## AlBiO₃ (space group C2/m, No. 12), -1% biaxial strain in the (001) plane
HSE06 hybrid DFT results
longest O bond length in the first coordination shell: 2.070 Å
εzz (z normal to the (001) plane): 0.961 %

## Ga2O3 (space group Pbcn)
HSE06 hybrid DFT results
longest O bond length in the first coordination shell: 2.131 Å

## Ag₃AlGa₂O₆ (space group C2/m, No. 12), +1% uniaxial strain along [001]
r2SCAN meta-GGA results
longest O bond length in the first coordination shell: 2.112 Å
avg. transverse strain εT: -0.389 %

## tritin tetroxide (space group P2₁/c, No. 14), +3.6% biaxial strain in the (100) plane
r2SCAN+rVV10 results
longest O bond length in the first coordination shell: 2.135 Å
εzz (z normal to the (100) plane): -2.189 %

## brownmillerite Sr₂In₂O₅
r2SCAN meta-GGA results
longest O bond length in the first coordination shell: 2.655 Å

## CuNiGe₃O₈ (space group Cm, No. 8), -2.25% biaxial strain in the (100) plane
HSE06 hybrid DFT results
longest O bond length in the first coordination shell: 2.101 Å
εzz (z normal to the (100) plane): 1.571 %

## Ba₂SrO₃ (space group Cmcm, No. 63)
r2SCAN meta-GGA results
longest O bond length in the first coordination shell: 2.807 Å

## Te₂O₃F₂ (space group P1̄, No. 2), +1% biaxial strain in the (001) plane
r2SCAN+D3(BJ) results
longest O bond length in the first coordination shell: 2.129 Å
εzz (z normal to the (001) plane): -0.355 %